Calculated properties

Compound & Space group & Theory & Result \\
\hline
Sc₆Mn₂Zn & Immm & r2SCAN & magnetic moment 0.47 μB per atom \\
CuZnAuF₆ & C2/c & r2SCAN & elastic tensor component C11 79.0 GPa; elastic tensor component C12 61.9 GPa; elastic tensor component C13 49.6 GPa; elastic tensor component C22 162 GPa; elastic tensor component C23 71.7 GPa; elastic tensor component C33 71.3 GPa \\